Calculated properties

compound  symmetry  system  theory  remark  result
plutonium trichloride  P63/m, #176  -  r2SCAN+SOC  doubtful  density of states within about 0.4 eV of the Fermi level 0.698 states/eV per atom
Ag3Cu2  R-3m  Mg substituting for Ag (next to 12 Ag), 1 in 21  r2SCAN  -  density of states within about 0.4 eV of the Fermi level 0.282 states/eV per atom
TaV3Ir2Co4  Amm2, #38  -  LDA  -  density of states within about 0.4 eV of the Fermi level 0.977 states/eV per atom
Ca4Ru2CoIrSn8  Cm, #8  -  WC  -  density of states within about 0.4 eV of the Fermi level 0.531 states/eV per atom
Y5Ge3  P63/mcm, #193  Sn at the Ge position, site fraction 1/12  HSEsol  -  density of states within about 0.4 eV of the Fermi level 0.418 states/eV per atom
La2AgAl7  P-4m2, #115  neutral Al vacancy (site 3 of 5), 40 atoms per supercell  AM05  -  density of states within about 0.4 eV of the Fermi level 0.335 states/eV per atom
CoPd2Ni9  P4/mmm, #123  -  BEEF-vdW  -  density of states within about 0.4 eV of the Fermi level 1.403 states/eV per atom; spin polarisation near the Fermi level -69.18 %; largest spin moment on one atom 1.820 μB
LaScTi2O6  R3  -  r2SCAN  -  density of states within about 0.4 eV of the Fermi level 0.437 states/eV per atom; spin polarisation near the Fermi level 97.52 %; largest spin moment on one atom 0.960 μB
Ti3Ta4NbC4  P3m1  Hf substituting for Nb, 1 in 4  r2SCAN  -  density of states within about 0.4 eV of the Fermi level 0.621 states/eV per atom
La2ScGe2  P4/mbm, #127  neutral La self-interstitial, 30 atoms per supercell  PBEsol  -  density of states within about 0.4 eV of the Fermi level 0.904 states/eV per atom
Au2Ag  I4/mmm, #139  neutral Ag vacancy, 27 atoms per supercell  optPBE-vdW  -  density of states within about 0.4 eV of the Fermi level 0.264 states/eV per atom
Pt5Se2S2  Pc, #7  -  GFN1-xTB (tight binding)  -  density of states within about 0.4 eV of the Fermi level 0.369 states/eV per atom
YIn7  Fm-3m, #225  Tl at the In position (next to 10 In and 2 Y), site fraction 1/28  HSE12s  -  density of states within about 0.4 eV of the Fermi level 0.434 states/eV per atom
Pd4NiPt4  I4/mmm, #139  -  r2SCAN  -  density of states within about 0.4 eV of the Fermi level 1.216 states/eV per atom; spin polarisation near the Fermi level -34.22 %; largest spin moment on one atom 1.108 μB
AgCu4In  F-43m, #216  neutral Cu vacancy, 24 atoms per supercell  HSE06  -  density of states within about 0.4 eV of the Fermi level 0.272 states/eV per atom
La3Pt9AlB2  P-3m1  -  HSE12  -  density of states within about 0.4 eV of the Fermi level 0.211 states/eV per atom